Calculated properties

At the r²SCAN level, monoclinic barium tetraborate (space group C2, No. 5) shows a calculated density of 4.54 g/cm3, an energy above the lowest-energy combination of other phases of 6 meV per atom and a cohesive energy of 6.69 eV/atom. When BaB4O7 (monoclinic, P21/c) is measured, the density is 3.57 g/cm³ (single crystal).
According to HSE, orthorhombic LuN3W (space group Pmc21, No. 26) has a calculated band gap Eg of 2.04 eV.
At the GGA-PBE level, cubic La4SbSe3 (space group Pm-3m, No. 221) shows a volume per atom of 30.3 A^3/atom.
According to GGA-PBE, tetragonal Al4IrSi2Tb2 (space group I4/mmm, No. 139) (remark: 4f moments left out) has a net spin moment of 0.00 μ_B/atom.